DFT results

When an As$_\text{Sn}$ center (site 1 of 2) in La$_{12}$InSn$_{3}$ (No. 123) (1 of 6 replaced) is calculated with r2SCAN+rVV10, the substitutional energy is -0.35 eV.

We ran HSE on a P$_\text{Bi}$ center in SrPd$_{2}$Bi (No. 166) (1 of 8 replaced) and found that its substitutional energy is 0.21 eV.

We ran GGA-PBEsol on a Ge$_\text{Au}$ center in Au$_{3}$Cu (No. 221) (1 of 24 replaced) and found that its substitutional energy is 0.29 eV.

We ran PET-OMat-S (machine-learned potential) on Co substituting for Ru in OsRuP4 (P2/m) (1 in 8) and found that its substitutional energy is 0.48 eV.